Computed values

According to r2SCAN, the Nb-Ni-Zn-Al compound Nb₄Ni₈Zn₃Al (Pm3̄m, no. 221) has a modulus of elasticity in shear of 53 GPa and a tensile modulus of 146 GPa.

At the r2SCAN level, Mg₂ScNbO₆ (magnesium scandium niobium oxide) (R3, no. 146) shows a modulus of elasticity in shear of 89 GPa and a tensile modulus of 228 GPa.

At the r2SCAN+rVV10 level, Rb₂BaSnTe₄ (rubidium barium tin telluride) (P2₁2₁2, no. 18) shows a modulus of elasticity in shear of 7 GPa and a tensile modulus of 17 GPa.

According to r2SCAN+U, FeMoO4 (P-1) has a modulus of elasticity in shear of 57 GPa and a tensile modulus of 149 GPa.

According to r2SCAN, HfTaSi (P4/nmm) has a modulus of elasticity in shear of 65 GPa and a tensile modulus of 174 GPa.

At the r2SCAN level, spinel Ni₂GeO₄ shows a modulus of elasticity in shear of 89 GPa and a tensile modulus of 233 GPa.

According to r2SCAN+rVV10, the Pb-Sn compound Pb₃Sn (P6₃/mmc, no. 194) has a modulus of elasticity in shear of 9 GPa and a tensile modulus of 26 GPa.

According to r2SCAN+rVV10, LiCdAl₃Sb₄ (lithium cadmium aluminum antimonide) (P4̄2m, no. 111) has a modulus of elasticity in shear of 30 GPa and a tensile modulus of 75 GPa.

At the r2SCAN level, Rb₄NbInP₄ (rubidium niobium indium phosphide) (I222, no. 23) shows a modulus of elasticity in shear of 9 GPa and a tensile modulus of 25 GPa.

At the r2SCAN+rVV10 level, stibiotantalite (TaSbO₄) shows a modulus of elasticity in shear of 61 GPa and a tensile modulus of 150 GPa.

At the r2SCAN level, ordered Hf₁.₅Ti₂.₅N₅ (C2/m, no. 12) shows a modulus of elasticity in shear of 160 GPa and a tensile modulus of 397 GPa.

At the r2SCAN level, Hf₄CN₃ (Cmmm, no. 65) shows a modulus of elasticity in shear of 184 GPa and a tensile modulus of 451 GPa.

According to r2SCAN, the Mg-Fe-Co compound MgFeCo₂ (Fm3̄m, no. 225) has a modulus of elasticity in shear of 62 GPa and a tensile modulus of 162 GPa.

At the r2SCAN+U level, CuReO4 (Cmcm) shows a modulus of elasticity in shear of 15 GPa and a tensile modulus of 39 GPa.

At the PBEsol level, TaWN2 (P-6m2) shows a modulus of elasticity in shear of 210 GPa and a tensile modulus of 532 GPa.

At the r2SCAN level, Ba2SrO3 (Immm) shows a modulus of elasticity in shear of 42 GPa and a tensile modulus of 107 GPa.

At the PBEsol level, LuHfZnGa₃Al₁₀ (P4mm, no. 99) shows a modulus of elasticity in shear of 47 GPa and a tensile modulus of 121 GPa.

At the r2SCAN+D4 level, ordered Ta₀.₇₅Nb₀.₂₅Te₂ (P3̄m1, no. 164) shows a modulus of elasticity in shear of 22 GPa and a tensile modulus of 53 GPa.

At the r2SCAN+rVV10 level, La3Mg2P2S2 (R-3m) shows a modulus of elasticity in shear of 47 GPa and a tensile modulus of 119 GPa.

According to r2SCAN, LiCuSi (lithium copper silicide) (Pnma, no. 62) has a modulus of elasticity in shear of 37 GPa and a tensile modulus of 94 GPa.

According to PBEsol, CsHf₂Zr₄As₃Te₆ (C2/m, no. 12) has a modulus of elasticity in shear of 15 GPa and a tensile modulus of 37 GPa.

At the r2SCAN level, NaY₂RuIrH₁₂ (R3m, no. 160) shows a modulus of elasticity in shear of 37 GPa and a tensile modulus of 95 GPa.

According to r2SCAN+D4, ordered Hf₀.₅Zr₀.₅ (R3̄m, no. 166) has a modulus of elasticity in shear of 39 GPa and a tensile modulus of 103 GPa.

At the r2SCAN level, wurtz-kesterite Ag₂ZnSiS₄ shows a modulus of elasticity in shear of 20 GPa and a tensile modulus of 56 GPa.